PBE0-D3(BJ)/SMD//B3LYP-D4 run on aqueous cleavage of the Si-As bond of SiH2(OH)-AsH2 (a cluster model of arsenic-doped silicon) by water (helped by H3PO4), microsolvated by 3 additional H2O, c(etchant) = 1 mol/L, direct path without an adduct (remark: this method missed its lab check) finished: G(reactant complex) − G(separated reactants) at 25 °C = 12.9 kJ/mol, Gibbs energy at 25 °C of the hydrogen-transfer transition state TS1 with respect to the infinitely separated reactants = 66.6 kJ/mol, ΔG (separated reactants → intermediate, bond uncleaved, T = 25 °C) = 64.7 kJ/mol, Gibbs energy of the second transition state relative to the separated reactants (Si-O forms, Si-As breaks and H transfer, 25 °C) = 69.0 kJ/mol, G(product complex) − G(separated reactants) at 25 °C = -38.4 kJ/mol
PBE0-D3(BJ)/SMD//B3LYP-D4 run on hydrolysis of the Ga–O bond in the Ga₂O₃ cluster model GaCl₂(H₂O)-OGa(OH)₂(H₂O) by H2O in aqueous solution, extra explicit H2O: 3, medium: pure water, reaction: hydrolysis (remark: this method missed its lab check; includes the metal's uptake of water; the metal may hold too few waters; forms with a further bridge, which can be much lower, were left out) finished: G(reactant complex) − G(separated reactants) at 25 °C = -13.5 kJ/mol, Gibbs energy of activation Δ‡G from separated reactants (gallium–oxygen bond cleavage, T = 25 °C) = 21.3 kJ/mol, G(product complex) − G(separated reactants) at 25 °C = -9.3 kJ/mol
PBE0-D3(BJ)/SMD//B3LYP-D4 run on aqueous cleavage of the Si-H bond of Si-H at a corner of a ten-atom cage cut from silicon and capped with H, as on a (111) face (a cluster model of silicon) by OH⁻ with N(CH3)4⁺, microsolvated by 3 additional H2O, c(preassociated etchant) = 1 mol/L, associative path (remark: this method missed its lab check) finished: G(reactant complex) − G(separated reactants) at 25 °C = 23.6 kJ/mol, Gibbs free energy change at 25 °C from the separated reactants to transition state 1 (Si-O bond-forming step) = 54.9 kJ/mol, ΔG of the first intermediate (adduct) vs. separated reactants at 25 °C = 24.1 kJ/mol, ΔG‡(TS2) with respect to the separated reactants for Si–H bond scission at 25 °C = 67.1 kJ/mol, G_rel of intermediate 2 after bond scission and attachment of a new group to the center (25 °C, reference: separated reactants) = 48.7 kJ/mol, G(product complex) − G(separated reactants) at 25 °C = -58.2 kJ/mol
PBE0-D3(BJ)/SMD//B3LYP-D4 run on the aqueous cleavage of the Ge-Ge bond of Ge(GeH3)2(OH)-GeH3 (a cluster model of germanium) by water (helped by NH3), 3 further explicit waters, etchant at 1 mol/L, associative path (remark: this method missed its lab check) finished: G(reactant complex) − G(separated reactants) at 25 °C = 12.5 kJ/mol, ΔG of the first intermediate (adduct) vs. separated reactants at 25 °C = 66.2 kJ/mol, relative Gibbs energy of TS2 (Ge-Ge cleavage, 25 °C, separated reactants = 0) = 99.2 kJ/mol, G_rel of intermediate 2 after bond scission and attachment of a new group to the center (25 °C, reference: separated reactants) = 89.9 kJ/mol, Gibbs free energy of TS3 (H transfer) relative to the separated reactants at 25 °C = 108.9 kJ/mol, G(product complex) − G(separated reactants) at 25 °C = 28.7 kJ/mol
r2SCAN-D4/SMD//B3LYP-D4 run on aqueous Ti–N bond cleavage by H2O in Ti(OH)₃-NHTi(OH)₃ (oxidized Ti nitride surface cluster), extra explicit H2O: 3, medium: pure water, reaction: hydrolysis (remark: this method missed its lab check; includes the metal's uptake of water; the metal may hold too few waters; forms with a further bridge, which can be much lower, were left out) finished: G(reactant complex) − G(separated reactants) at 25 °C = -28.9 kJ/mol, Gibbs energy of activation Δ‡G from separated reactants (titanium–nitrogen bond cleavage, T = 25 °C) = -14.4 kJ/mol, G(product complex) − G(separated reactants) at 25 °C = -89.5 kJ/mol
r2SCAN-D4/SMD//B3LYP-D4 run on the aqueous cleavage of the Si-O bond of Si-OH at a corner of the cage Si4O6, whose other corners bear H (a cluster model of SiO2) by water (helped by H3PO4), 3 further explicit waters, etchant at 1 mol/L, associative path (remark: this method missed its lab check) finished: G(reactant complex) − G(separated reactants) at 25 °C = 8.1 kJ/mol, Gibbs free energy change at 25 °C from the separated reactants to transition state 1 (Si-O bond-forming step) = 44.8 kJ/mol, ΔG of the first intermediate (adduct) vs. separated reactants at 25 °C = 32.4 kJ/mol, ΔG(INT3, adduct) vs. separated reactants at 25 °C = 32.3 kJ/mol, relative Gibbs energy of TS4 (Si-O bond breaking, 25 °C, separated reactants set to zero) = 43.6 kJ/mol, G(product complex) − G(separated reactants) at 25 °C = 11.4 kJ/mol
LC-ωPBE-D3(BJ)/SMD//B3LYP-D4 run on aqueous H₂O₂ oxidation of Si–H in SiH₂(SiH₃)-H with HF present, a cluster model of Si, 3 extra explicit H2O, preassociated etchant at 1 mol/L, multistep oxidation (remark: this method missed its lab check) finished: G(reactant complex) − G(separated reactants) at 25 °C = 28.0 kJ/mol, ΔG_TS1 vs. isolated reactants (Si–F bond making plus 2 H transfers, T = 25 °C) = 87.8 kJ/mol, free energy ΔG of the reaction intermediate referenced to infinitely separated reactants (adduct, 25 °C) = 81.6 kJ/mol, Gibbs energy at 25 °C of the second activated complex (formation of H–O, scission of Si–H and O–O, transfer of hydrogen) taking the separated reactants as zero = 153.6 kJ/mol, G(product complex) − G(separated reactants) at 25 °C = -396.3 kJ/mol
LC-ωPBE-D3(BJ)/SMD//B3LYP-D4 run on reaction of the HF₂⁻ anion with Ga(NH₂)₂(NH₃)–NHGa(NH₂)₂(NH₃) (model compound for GaN) that cleaves the Ga–N linkage in water, extra explicit waters: 3, etchant: 1 M, path: new group binds to the metal first (remark: this method missed its lab check; includes the metal's uptake of water; the metal may hold too few waters; forms with a further bridge, which can be much lower, were left out) finished: G(reactant complex) − G(separated reactants) at 25 °C = -109.7 kJ/mol, Gibbs free energy change at 25 °C from the separated reactants to transition state 1 (Ga-F bond-forming step) = -67.5 kJ/mol, relative Gibbs energy ΔG of the intermediate (bond uncleaved, incoming non-water group bound to the metal, 25 °C, separated reactants as zero) = -85.0 kJ/mol, ΔG‡(TS2) with respect to the separated reactants for Ga–N bond scission at 25 °C = -53.7 kJ/mol, G(product complex) − G(separated reactants) at 25 °C = -94.4 kJ/mol
PBE0-D3(BJ)/SMD//B3LYP-D4 run on hydrolysis by water of the Si-Si bond of SiH₃-SiH₃ in aqueous solution (cluster model of silicon), in neat water with 2 additional explicit waters, direct route without adduct formation (remark: this method missed its lab check) finished: G(reactant complex) − G(separated reactants) at 25 °C = 21.3 kJ/mol, Gibbs free energy of the TS relative to separated reactants, Si-O formation with Si-Si cleavage and H transfer, at 25 °C = 141.5 kJ/mol, G(product complex) − G(separated reactants) at 25 °C = -38.3 kJ/mol
ωB97M-V/SMD//B3LYP-D4 run on the aqueous oxidation of the Si-C bond of Si(OH)F2-CH3 (a cluster model of a low-k organosilicate) by peracetic acid, 3 further explicit waters, etchant at 1 mol/L, multistep oxidation (remark: this method missed its lab check) finished: G(reactant complex) − G(separated reactants) at 25 °C = 22.0 kJ/mol, Gibbs energy of the first transition state relative to the separated reactants (2 Si-O bonds form and 3 H transfers, 25 °C) = 94.8 kJ/mol, free energy ΔG of the reaction intermediate referenced to infinitely separated reactants (adduct, 25 °C) = 50.7 kJ/mol, G(product complex) − G(separated reactants) at 25 °C = -314.3 kJ/mol
ωB97M-V/C-PCM//B3LYP-D4 run on the aqueous cleavage of the In-O bond of In(OH)2(H2O)-OIn(OH)2(H2O) (a cluster model of In2O3) by OH⁻, 3 further explicit waters, etchant at 1 mol/L, hydrolysis (remark: this method missed its lab check; includes the metal's uptake of water; the metal may hold too few waters; forms with a further bridge, which can be much lower, were left out) finished: G(reactant complex) − G(separated reactants) at 25 °C = -98.1 kJ/mol, G(product complex) − G(separated reactants) at 25 °C = -71.1 kJ/mol
r2SCAN-D4/SMD//B3LYP-D4 run on Ti-N scission by HF at an oxidized Ti nitride surface (aqueous, cluster model TiF₃-NH₂), extra explicit waters: 3, etchant: 1 M, path: new group binds to the metal first (remark: this method missed its lab check; includes the metal's uptake of water; the metal may hold too few waters) finished: G(reactant complex) − G(separated reactants) at 25 °C = -100.8 kJ/mol, Gibbs energy of activation for TS1 measured from the separated reactants (Ti-F formation and H transfer, 25 °C) = -70.7 kJ/mol, relative Gibbs energy ΔG of the intermediate (bond uncleaved, incoming non-water group bound to the metal, 25 °C, separated reactants as zero) = -137.5 kJ/mol, ΔG‡(TS2) with respect to the separated reactants for Ti–N bond scission at 25 °C = -77.3 kJ/mol, G(product complex) − G(separated reactants) at 25 °C = -146.7 kJ/mol